## AlCoNiRu (space group P4/mmm), 2 + 2 superlattice
TM results
net magnetic moment: 0.43 μB per atom

## L21 Co2SnTi
LDA results
net magnetic moment: 0.39 μB per atom
measured: saturation moment per atom 0.49 μB (full Heusler)

## AgCo2Sn (space group P4/mmm)
HSE06 results
net magnetic moment: 0.78 μB per atom

## Mn2NbNi4Ta (space group P4/nmm), 2 + 2 superlattice
r2SCAN results
net magnetic moment: 0.70 μB per atom

## Co3Ga (space group I4/mmm)
PBEsol results
net magnetic moment: 0.93 μB per atom

## HfS2Se2V (space group P-3m1), 2 + 2 superlattice
r²SCAN+rVV10 results
net magnetic moment: 0.19 μB per atom

## LuCrO4 (space group I41/amd)
mTASK results
net magnetic moment: 0.17 μB per atom

## BaEuGeSi3Zn4 (space group Amm2), 1 + 1 superlattice
HSE06 results
net magnetic moment: 0.70 μB per atom